r²SCAN gives BaCa2(AsO4)2 (space group R-3) a r2SCAN Boltzmann-transport lattice thermal conductivity κ_l along the best-conducting direction at 300 K of 2.21 W/m·K. r2SCAN+rVV10 gives Ba2Ag2Te3 (space group C2/m) a r2SCAN Boltzmann-transport lattice thermal conductivity κ_l along the best-conducting direction at 300 K of 0.56 W/m·K. r2SCAN+rVV10 predicts that ScSb3Te6 (space group R-3m) has a r2SCAN Boltzmann-transport lattice thermal conductivity κ_l along the best-conducting direction at 300 K of 1.91 W/m·K. r²SCAN predicts that Zn2SnGeP4 (space group I-4) has a r2SCAN Boltzmann-transport lattice thermal conductivity κ_l along the best-conducting direction at 300 K of 32.77 W/m·K. r2SCAN+rVV10 gives MgZnGe2As4 (space group I-4) a r2SCAN Boltzmann-transport lattice thermal conductivity κ_l along the best-conducting direction at 300 K of 14.12 W/m·K. r²SCAN predicts that TiSi2O6 (space group C2/c) has a r2SCAN Boltzmann-transport lattice thermal conductivity κ_l along the best-conducting direction at 300 K of 14.06 W/m·K. r2SCAN+rVV10 predicts that beta-gallium sesquiselenide (space group Cc) has a r2SCAN Boltzmann-transport lattice thermal conductivity κ_l along the best-conducting direction at 300 K of 6.36 W/m·K. r²SCAN gives zinc blende ZnS a r2SCAN Boltzmann-transport lattice thermal conductivity κ_l along the best-conducting direction at 300 K of 36.06 W/m·K and an increase in κ_L from natural abundance to isotopically pure at 300 K in r2SCAN of 12.5 %. r2SCAN+rVV10 predicts that spinel cadmium thioindate has a r2SCAN Boltzmann-transport lattice thermal conductivity κ_l along the best-conducting direction at 300 K of 6.18 W/m·K. r²SCAN gives GaAlO3 (space group R32) a r2SCAN Boltzmann-transport lattice thermal conductivity κ_l along the best-conducting direction at 300 K of 15.73 W/m·K. r²SCAN predicts that Ba3Sb2P (space group P-62m) has a r2SCAN Boltzmann-transport lattice thermal conductivity κ_l along the best-conducting direction at 300 K of 2.01 W/m·K. r²SCAN gives ilmenite cadmium metatitanate a r2SCAN Boltzmann-transport lattice thermal conductivity κ_l along the best-conducting direction at 300 K of 6.47 W/m·K.